First-principles data

Compound; Space group; Functional; Heat of formation [eV per atom]; expt.
CaSn; Cmcm; DFT (PBEsol); -0.69; formation enthalpy -38 kcal/mol, or -0.824 eV/atom (298 K)
KCuZrSeS₂; Cmcm; r2SCAN meta-GGA; -1.43; -
Gd₄CuHf₂O₁₂; P1̄; r2SCAN meta-GGA; -3.20; -
Ta₅W₁₇GaTe; I4mm; r2SCAN meta-GGA; -0.04; -
MgNiO₂; P4/mmm; HSE06 hybrid DFT; -2.16; -
InRe3N6; R32; r2SCAN meta-GGA; -0.14; -
BaSnS₂; C2/c; DFT (PBEsol); -1.31; -
Zr5TiGeN2Te; Pmmn; DFT (PBEsol); -1.25; -